Y2AsTe (R3m)
functional: PBEsol
remark: without LO-TO splitting
highest optical phonon frequency at Γ: 218 cm^-1